Calculated properties

| crystal | system | functional | remark | surface stress perpendicular to the 7.29 Å cell edge (tensile positive) [N/m] | absolute in-plane shear surface stress parallel to the 7.29 Å cell edge [N/m] |
|---|---|---|---|---|---|
| unsupported 5-cation-layer Hf$_{0.5}$Zr$_{0.5}$O$_2$ (111) slab cleaved from the monoclinic P21/c phase | Hf/Zr alternating plane by plane, after adsorption of 3 NH$_3$ per side per 49 Å² cell | r²SCAN+rVV10 | not checked against measurements | 0.20 | 0.62 |